Simulation summary

Task: estimate the HSE06+D3 result for C14H8S2 in P21/c (at 4 GPa).
Answer: computed lowest direct bandgap 2.955 eV and directional harmonic mean hole mass ⟨1/m_h*⟩⁻¹ 1.555 m0

Task: estimate the HISS result for Ti2Fe2Ir2SnAl in P-4m2 (-1% uniaxial strain parallel to [110]).
Answer: density of states within about 0.2 eV of the Fermi energy 0.103 states/eV per atom and spin polarization near E_F 98.96 %

Task: estimate the DFT (PBEsol) result for MgIn2GeN4 in Pmm2.
Answer: density of states within about 0.2 eV of the Fermi energy 0.052 states/eV per atom

Q: What does DFT (LDA) give for RhBiSe in P2_13?
A: The computed band-gap energy is 0.27 eV.

Task: estimate the hybrid DFT (HSE06) result for Li5HF4 in R-3m (biaxially strained by +3% in the (0001) plane).
Answer: mean atomic volume 8.5 Å^3/atom

Q: What does DFT (PBEsol) give for CeZnIn in P6_3/mmc (biaxially strained by +1.5% in the (11-20) plane) (remark: doubtful)?
A: The density of states within about 0.2 eV of the Fermi energy is 2.372 states/eV per atom.

Task: estimate the PET-OMAD-S (machine-learned potential) result for ZrTi2N in Cmmm (remark: without LO-TO splitting).
Answer: top zone-centre optical mode 602 cm⁻¹

Q: What does hybrid DFT (HSE06) give for NbCoCu4 in F-43m (biaxially strained by -1.5% in the (001) plane) (remark: doubtful: the average over energy may be far from the value at the Fermi level itself, and can even change the other way)?
A: The density of states within about 0.2 eV of the Fermi energy is 0.161 states/eV per atom.

Task: estimate the HISS result for V5MnOs4 in P4/mmm (lattice fixed to that of V5MnFe4).
Answer: density of states within about 0.2 eV of the Fermi energy 0.855 states/eV per atom

Task: estimate the BEEF-vdW result for FeIr2 in P-3m1 (spins up-up-down) (remark: doubtful).
Answer: energy difference E − E(ferromagnetic start) 30.25 meV per Fe atom

Task: estimate the DFT (PBEsol) result for CeBiTe in P4/nmm (biaxially strained by -4.5% in the (100) plane) (remark: doubtful).
Answer: density of states within about 0.2 eV of the Fermi energy 2.905 states/eV per atom

Task: estimate the PET-MAD-S 1.6 (machine-learned potential) result for Ir4Zn3Si in I4/mmm (remark: without LO-TO splitting).
Answer: top zone-centre optical mode 310 cm⁻¹